formula	case	method	remark	result
F diffusion along the coincidence interface of Rh(111) with bcc Ta(110)	matched at 6:5 surface cells, rotated by 19.5°, Ta strained by -0.4% and -2.4%	GGA-PBEsol	the same calculation in r2SCAN missed its lab check; an idealized interface	energy of the substitutional F above the most stable state of F there 0.00 eV
amorphous GaZnO_x (Ga/Zn = 1/5)	Zn atom (neighbours O at 1.97 and 2.02 Å; H at 1.67 Å; nearest metal Ga at 2.70 Å; 1.67 Å from the defect) at an O vacancy with one H 2.5 Å away (charge -1; as H on metal; the missing O was bonded to 1 Ga and 3 Zn; the metals nearest to the vacant site are Ga at 1.6 Å, Zn at 1.6 Å, Zn at 1.7 Å, Zn at 2.5 Å and Ga at 3.2 Å)	LAK ΔSCF on r2SCAN geometries	not checked against measurements; a learned potential made the glass; metals trap two of the electrons, and in HSE06 such forms are almost never as stable as charge +1; without the cell's charged background, about 0.2 eV higher per unit of positive charge	core-level Zn 2p binding-energy shift (relative to its element's mean in the defect-free film) 0.40 eV